Computed values

O3-NaCrO2 in R-3m, gap: HSE06, wavelength: 216, period: 87, width: 26, height: 131
functional: Meep, on r2SCAN+U with the gap of HSE06
ER of the wire-grid polarizer (WGP) at 216 nm: 8.7 dB
wire grid polarizer transmission (216 nm): 73 %